Computed values

Crystal	System	Theory	Remark	Result
a-InGaO (In:Ga = 1:5)	Ga atom (neighbours O at 1.81, 1.81, 1.83 and 1.91 Å; nearest metal Ga at 2.83 Å), sample 6, generated by quenching, no defect introduced	LAK ΔSCF on r²SCAN geometries	not checked against measurements; a learned potential made the glass	XPS chemical shift ΔE$_b$ of the Ga 2p level relative to its mean in the defect-free film -0.13 eV
polar orthorhombic (Pca21) HfO2 with Ca on 6.25% of the cation sites and compensating vacancies on 3.12% of the O sites	clamped to the polar phase's (111) plane at -2% biaxial strain, in its own lowest orientation, one quasi-random Hf30Ca2O62 cell	GGA-PBEsol	not checked against measurements	ΔE relative to the polar Pca2_1 film 0.0 meV per formula unit
gas-phase dissociative ionization e⁻ + ZnCl2(NCMe) → ZnCl(NCMe)⁺ + Cl + 2 e⁻	NCMe: acetonitrile	CCSD(T)//ωB97X-D3(BJ)	not checked against measurements	E$_{th}$ (thermochemical, 0 K) 10.39 eV
cubic GaP	P$_{\mathrm{i}}$ defect, q = 0, point group Cs	HSE06 at r²SCAN's lattice	-	bond length r(P–P) in the defect center (64-site supercell, one k point) 2.110 Å